formula & symmetry & case & measured & method & result \\
\hline
TiAl & P-6m2 & +2% biaxial strain in the (0001) plane & - & MEAM (force field) & volume 17.2 Å³ per atom \\
trigonal AsGa$_2$HgLi$_2$ & P3m1 & - & - & PBE & density of states within about 0.2 eV of the Fermi level 0.186 states/eV per atom \\
C15 HfZn2 & Fd-3m & +1.5% shear strain between [001] and [110] & - & SevenNet-0 (machine-learned potential) & energy relative to the unstrained cell 0.333 meV/atom; shear stress 0.431 GPa \\
tetragonal AlHf$_2$InO$_6$ & P4/mmm & - & - & MACE-MPA-0 (machine-learned potential) & lowest optical phonon at the zone centre (negative if imaginary) -247.3 cm⁻¹ \\
orthorhombic CoGeTb & Pnma & - & - & PBE & formation energy -0.65 eV per atom \\
tetragonal GaN$_3$Y$_2$ & I4/mmm & - & - & PBEsol & elastic Debye temperature 584.2 K \\
cubic O$_3$SrTi & - & biaxially strained by -4.5% in the (111) plane, cell otherwise fixed & unstrained O3SrTi (cubic perovskite, Pm-3m): band gap = 3.2 eV & GW (G0W0 from PBEsol) & calculated band gap 3.50 eV \\
Mn2SeTe & P-6m2 & - & - & PW91 & magnetic moment 0.00 μB per atom \\